DFT results

| Compound | System | Method | Remark | Result |
|---|---|---|---|---|
| InGaZnO4 quenched into the amorphous state at 270 K ps⁻¹ | In atom (bonded to 5 O at 2.07 to 2.31 Å), defect-free, melt-quenched sample 8 | HSE06 on r²SCAN geometries | such values missed their lab check, which had only other elements; a learned potential made the glass | ¹¹⁵In nuclear quadrupole coupling constant (C_Q) 200 MHz |
| amorphous HfO2 with 6.7 OH per nm² | reaction butanal → C4H7O* + H* (as an enolate), 1.19 nm² cell, gas at 10 Pa | transition-state theory on ωB97M-V//r²SCAN+rVV10 | r2SCAN+rVV10 missed its lab check on sticking probabilities; a by-product's leaving isn't counted; one patch of a glass that a learned potential made; the product can fall back, so it assumes a further step that takes 1 s | log10 of the net turnover frequency in s⁻¹ at 150 °C, neglecting competing reactions -4.6; log10 of the net turnover frequency in s⁻¹ at 250 °C, neglecting competing reactions -5.8; log10 of the net turnover frequency in s⁻¹ at 350 °C, neglecting competing reactions -7.0; log10 of the net turnover frequency in s⁻¹ at 450 °C, neglecting competing reactions -7.9 |
| B–Cl bond scission of BCl* to B* + Cl* over Ru(0001) | - | RPBE//rev-vdW-DF2 | - | activation energy from the adsorbed reactant 0.89 eV |
| Br adatom on Cl-terminated Si(100)(2×1), both atoms of each dimer bearing one Cl | coverage of 0.85 nm⁻² | HSE06-D3//r²SCAN+rVV10 | not checked against measurements; a bond of the surface opens | E_ads (negative for stable adsorption) -1.02 eV; E(adsorbate/surface) − E(surface) − ½E(Br2) 0.13 eV |
| dehydrated amorphous SiO2 with strained, exposed Si sites and 1.4 free OH/nm² | C atom (bonded to H and 2 N; C-N 1.33 Å) of intact adsorbed 1,2,4-triazole, surface coverage 0.69 nm⁻² | PBEsol ΔSCF on r²SCAN+rVV10 geometries | not checked against measurements; one small patch, and a learned potential made the glass; the surface is metastable, as it has a lower form; less sure, as electrons probably drifted into a level that the hole pulls down | core-level C 1s binding-energy shift (relative to C bonded to H and 2 N in gaseous triazole, 1.32 and 1.34 Å from its heavy neighbours) 1.44 eV |
| AlI2 adsorbed on Mo(111) | - | r²SCAN+rVV10//rev-vdW-DF2 | the same calculation in rev-vdW-DF2 missed its lab check | formation energy w.r.t. Al(s) + HI(g) + H2(g) -5.73 eV |